Simulation summary

At the r2SCAN level, orthorhombic Ra4Ba2Hf5TiO18 [Amm2, orthorhombic] shows a total magnetic moment per atom of 0.00 μ_B/atom.

At the PBEsol level, cubic LaFe6Pd2TlSb24 [Fd-3, cubic] shows a total magnetic moment per atom of 0.00 μ_B/atom.

According to PBEsol, cubic Nb3InN [Pm-3m, cubic] has a total magnetic moment per atom of 0.00 μ_B/atom.

At the r2SCAN level, cubic CdIr2Se4 [Fd-3m, cubic] shows a total magnetic moment per atom of 0.00 μ_B/atom.

At the r²SCAN+U level, orthorhombic RbCuO [Cmcm, orthorhombic] shows a total magnetic moment per atom of 0.00 μ_B/atom.

At the HSE06+D3 level, ZrCl2 [P63/mmc] shows a total magnetic moment per atom of 0.00 μ_B/atom.

According to r²SCAN+rVV10, monoclinic BaPdP2O7 [C2/m, monoclinic] has a total magnetic moment per atom of 0.00 μ_B/atom.

According to r2SCAN, orthorhombic LaPtGe2 [Immm, orthorhombic] has a total magnetic moment per atom of 0.00 μ_B/atom.